r2SCAN gives Zr2AsP (R3m) a plasma frequency of 1.51 eV, a rms Fermi velocity of 3.19 ×10⁵ m/s, a resistivity times mean free path of 71.6 ×10⁻¹⁶ Ω m², a lowest plasma frequency of 1.03 eV, a highest plasma frequency of 1.70 eV and a resistivity times mean free path along best axis of 57.0 ×10⁻¹⁶ Ω m².